Q: What does r²SCAN give for F_i in a supercell of amorphous HfO2 between TiN(001) electrode slabs (d = 1.7 Å from the electrode's outermost plane, interface 1, 8.6×10¹³ cm^-2) (remark: one site in one model; includes a wider rearrangement of the stack; only its sign was checked against measurements)?
A: The change in the barrier to electrons at the gate electrode (positive when the effective work function goes up) is 0.24 eV.

Task: estimate the PBEsol result for O interstitial in an W(110)/amorphous Al2O3/W(110) stack (d = 1.5 Å from the electrode's outermost plane, interface 2, 8.8×10¹³ cm^-2) (remark: one site in one model; only its sign was checked against measurements).
Answer: change in the barrier to electrons at the gate electrode (positive when the effective work function goes up) 0.16 eV

Task: estimate the HSE06 result for H substituting for O in a stack of amorphous HfO2 sandwiched between TaN(001) electrodes (1.7 angstrom from the electrode's outer atomic plane at interface no. 1, bonding partners 3 Hf and 1 Ta, 8.0×10¹³ per square centimetre) (remark: one site in one model; only its sign was checked against measurements).
Answer: change in the barrier to electrons at the gate electrode (positive when the effective work function goes up) -0.18 eV

Task: estimate the r²SCAN result for interstitial O in a stack of orthorhombic Hf0.5Zr0.5O2 between TiN(111) electrodes with 5.6 more O per nm² (within the electrode, d = 2.6 Å from interface 1, 6.3×10¹³ cm^-2) (remark: one site in one model; the oxide holds a little charge at the Fermi level; only its sign was checked against measurements).
Answer: change in the barrier to electrons at the gate electrode (positive when the effective work function goes up) 0.03 eV

Task: estimate the HSE06 result for oxygen vacancy defect in an amorphous Al2O3 capacitor with top and bottom Pt(111) electrodes (2.2 angstrom from the electrode's outer atomic plane at interface no. 2, bonding partners 2 Al and 1 Pt, 9.9×10¹³ per square centimetre) (remark: one site in one model; another form of the defect shifts it differently; run without spin; only its sign was checked against measurements).
Answer: change in the barrier to electrons at the gate electrode (positive when the effective work function goes up) -0.53 eV

Task: estimate the LAK result for N on O's site in a stack of amorphous SiO2 between W(110) electrodes with 1.8 more O per nm² (1.3 angstrom from the electrode's outer atomic plane at interface no. 1, bonding partners 1 Si and 2 W, 8.8×10¹³ per square centimetre) (remark: one site in one model; only its sign was checked against measurements).
Answer: change in the barrier to electrons at the gate electrode (positive when the effective work function goes up) -0.01 eV

Q: What does r²SCAN give for Al substituting for Si in a stack of amorphous SiO2 sandwiched between TiN(001) electrodes, with 1.7 nm⁻² of excess O (2.1 angstrom from the electrode's outer atomic plane at interface no. 1, bonding partners 1 N and 3 O, 8.6×10¹³ per square centimetre) (remark: one site in one model; only its sign was checked against measurements)?
A: The change in the barrier to electrons at the gate electrode (positive when the effective work function goes up) is 0.30 eV.

Q: What does PBEsol give for N replacing O in the TiN(001)/m-ZrO2(010)/TiN(001) stack with 5.5 additional O per square nanometre (0.7 angstrom from the electrode's outer atomic plane at interface no. 1, bonding partners 1 Ti and 2 Zr, 9.2×10¹³ per square centimetre) (remark: one site in one model; the defect moves or rebonds away from this site; includes another atom's leaving its site; includes a wider rearrangement of the stack; only its sign was checked against measurements)?
A: The change in the barrier to electrons at the gate electrode (positive when the effective work function goes up) is 0.02 eV.

Task: estimate the r²SCAN result for O_i in an m-HfO2(010) stack with Pt(111) electrodes on both sides (within the electrode, d = 2.9 Å from interface 1, 9.4×10¹³ cm^-2) (remark: one site in one model; only its sign was checked against measurements).
Answer: change in the barrier to electrons at the gate electrode (positive when the effective work function goes up) 0.02 eV

Q: What does LAK give for an O vacancy in a stack of amorphous SiO2 between TaN(001) electrodes with 4.0 more O per nm² (3.9 Å from the electrode's outer plane at interface 2, in the amorphous SiO2, at a site bonded to 2 Si, 8.0×10¹³ per cm²) (remark: one site in one model; only its sign was checked against measurements)?
A: The change in the barrier to electrons at the gate electrode (positive when the effective work function goes up) is -0.14 eV.

Task: estimate the LAK result for a V_O defect in the W(110)–m-HfO2(010)–W(110) sandwich (in m-HfO2, 4.2 Å from the outermost atomic plane of the electrode at interface 1, coordinated by 3 Hf, 9.4×10¹³ cm⁻²) (remark: one site in one model; only its sign was checked against measurements).
Answer: change in the barrier to electrons at the gate electrode (positive when the effective work function goes up) -0.05 eV

Q: What does HSE06 give for the O interstitial in an o-phase Hf0.5Zr0.5O2 MIM capacitor (W(001) electrodes) (d = 1.9 Å from the electrode's outermost plane, interface 1, 7.5×10¹³ cm^-2) (remark: one site in one model; only its sign was checked against measurements)?
A: The change in the barrier to electrons at the gate electrode (positive when the effective work function goes up) is -0.05 eV.

Q: What does PBEsol give for a Ru vacancy in a stack of amorphous HfO2 between Ru(0001) electrodes (depth in electrode 4.2 Å (from interface 1), coordination 12 Ru, sheet density 10.5×10¹³ cm⁻²) (remark: one site in one model; only its sign was checked against measurements)?
A: The change in the barrier to electrons at the gate electrode (positive when the effective work function goes up) is -0.03 eV.

Task: estimate the LAK result for V_N in a TiN(001)/a-Al2O3/TiN(001) stack (at interface 1 in the electrode's terminating plane, bound to 1 Al + 5 Ti, defect density 8.6×10¹³ per cm²) (remark: one site in one model; only its sign was checked against measurements).
Answer: change in the barrier to electrons at the gate electrode (positive when the effective work function goes up) -0.03 eV

Task: estimate the HSE06 result for the Y_Si substitution in the Mo(110)/amorphous SiO2/Mo(110) sandwich containing 1.8 extra O per nm² (interface 1, a-SiO2 side, 3.9 Å from the electrode's surface plane, site bonded to 4 O, 8.9×10¹³ /cm²) (remark: one site in one model; the defect moves or rebonds away from this site; includes a wider rearrangement of the stack; only its sign was checked against measurements).
Answer: change in the barrier to electrons at the gate electrode (positive when the effective work function goes up) 0.46 eV

Q: What does r²SCAN give for F interstitial in an Ru(0001)/amorphous Al2O3/Ru(0001) stack (d = 2.2 Å from the electrode's outermost plane, interface 1, 10.5×10¹³ cm^-2) (remark: one site in one model; another form of the defect shifts it differently; only its sign was checked against measurements)?
A: The change in the barrier to electrons at the gate electrode (positive when the effective work function goes up) is 0.13 eV.